AlGaSSe2 in No. 9 by LDA → calculated bandgap energy 1.99 eV